Computed values

HSE06 run on BaMgSnAs₂(100) (space group Cmc2₁, orthorhombic), thickness t = 6.8 Å (remark: doubtful: it includes the strain energy of another functional's geometry) finished: specific surface energy = 0.59 J/m^2
EAM (force field) run on Pt₅Cu(110) (space group P4/mmm, tetragonal), thickness t = 5.8 Å finished: specific surface energy = 2.26 J/m^2
HSE06 run on Cs2CaI4 (space group I4/mmm), (100) surface, 15.1 Å film finished: specific surface energy = 0.10 J/m^2
PBEsol run on YZrZn2 (space group Fm-3m), (110) surface, 9.6 Å film finished: specific surface energy = 1.40 J/m^2
MACE-MPA-0 (machine-learned potential) run on HfTiSiGe(010) (space group P2₁/m, monoclinic), thickness t = 3.7 Å finished: specific surface energy = 1.60 J/m^2
PET-OMat-S (machine-learned potential) run on CrAs2 (space group Cmc21), (010) surface, 5.7 Å film finished: specific surface energy = 0.57 J/m^2
PET-OMat-S (machine-learned potential) run on Na₂InGaSe₄(100) (space group I4̄, tetragonal), thickness t = 10.1 Å finished: specific surface energy = 0.36 J/m^2
r2SCAN run on MgHf₂Ni₄Al(101̄0) (space group P3̄m1, trigonal), thickness t = 10.7 Å finished: specific surface energy = 2.46 J/m^2
r2SCAN run on Pb2CdSeTe2 (space group Imm2), (010) surface, 9.3 Å film finished: specific surface energy = 0.23 J/m^2
PBEsol run on TaNb₂W₃(101) (space group P4/mmm, tetragonal), thickness t = 12.2 Å finished: specific surface energy = 3.51 J/m^2
r2SCAN run on HfN (space group P63/mmc), (11-20) surface, 4.7 Å film finished: specific surface energy = 2.64 J/m^2
r²SCAN+D3(BJ) run on L12 VRh₃(111), thickness t = 6.5 Å finished: specific surface energy = 3.04 J/m^2